Calculated properties

p(2×1)-O/Mo(110) (0.5 ML, threefold hollow), surface O atom (bonded to 3 Mo, and to W of the adsorbate; 0.2 Å above the adsorbate-free surface's top heavy atom) beside intact adsorbed WCl5, adsorbed at an areal density of 0.89/nm² by r2SCAN+rVV10 (remark: partly dissociated, with a bond stretched by over 18%; at best metastable, as a reacted form is lower) → shortest bond length O-Mo 2.08 Å, longest bond length O-Mo 2.19 Å, bond length O-W (to the adsorbate) 2.00 Å